Formula; System; Theory; Remark; Result
amorphous SiO2 slab bearing 4.1 OH per square nanometer of surface; "band of the rock of CH3 bonded to O (mixed with the bend of OH bonded to Si; 7 modes per cell) at the reacting site before the step O-H* + O-Hf(OMe)3* → (O)2Hf(OMe)2* + MeOH (earlier: Hf(OMe)4 monomer binds at O-H and loses OMe as MeOH), slab model with a cell area of 1.5 nm²"; rev-vdW-DF2; "not checked against measurements; one small patch, and a learned potential made the glass"; out-of-plane IR intensity per cell 180 km/mol
otherwise clean Si(111)-2×2 with adatoms; "band of the bend of GeH bonded to three Si (mixed with the bend of SiH bonded to four Si; 2 modes per cell) at the reacting site before the step H* + H* → H2(g) (at an adatom and the nearest rest atom (Si-H and Ge-H)), slab model with a cell area of 1.5 nm²"; PBEsol; "not checked against measurements; rough, from few k-points"; IR intensity per cell summed over both in-plane directions 810 km/mol